Ti4Ni4Ge3Si5 (space group Pm), Mn substituting for Ni (site 1 of 4), 1 in 8 by HSE06 → substitutional energy 2.27 eV
hexagonal KLiSO4, N_O defect (2-fold site), substituted fraction x = 1/24 by mBEEF (remark: doubtful: it includes the strain energy of another functional's geometry) → substitutional energy 5.37 eV
trigonal WMoCuAl9 (space group P312), Sn_Al defect (site 4 of 4), substituted fraction x = 1/27 by optB88-vdW (remark: doubtful: it includes the strain energy of another functional's geometry) → substitutional energy 1.39 eV
monoclinic SrTa2V2O11 (space group Cm), Re_Ta defect (site 2 of 2), substituted fraction x = 1/4 by r2SCAN (remark: doubtful) → substitutional energy 5.69 eV
Ba2CoZnN (space group P4/mmm), Mg substituting for Co, 1 in 6 by PBEsol → substitutional energy 0.71 eV
rhombohedral In8GaSn6 (space group R-3), Mg_In defect (13-fold site), substituted fraction x = 1/16 by PET-OMAD-S (machine-learned potential) → substitutional energy -0.25 eV
HfTaNb2S8, Te_S defect (next to 2 Nb and 1 Ta) in a sheet, substituted fraction x = 1/24 by SevenNet-l3i5 (machine-learned potential) → substitutional energy 0.83 eV
tetragonal TaRh2Zn (space group I4/mmm), Cu_Rh defect, substituted fraction x = 1/16 by HSE06 → substitutional energy 2.14 eV
tetragonal La2RuPt3P4 (space group P-4m2), Sc_La defect, substituted fraction x = 1/8 by HSE06 → substitutional energy 1.52 eV
D022 TiAl3 (space group I4/mmm), As_Al defect (site 1 of 2), substituted fraction x = 1/27 by HSE06 (remark: doubtful: it includes the strain energy of another functional's geometry) → substitutional energy -0.37 eV
Ba2WO5 (space group Pnma), S substituting for O (site 3 of 4), 1 in 20 by SOGGA (remark: doubtful: it includes the strain energy of another functional's geometry) → substitutional energy 3.14 eV
LaPt4Zn (space group F-43m), Ni substituting for Pt, 1 in 16 by r2SCAN+rVV10 → substitutional energy 0.48 eV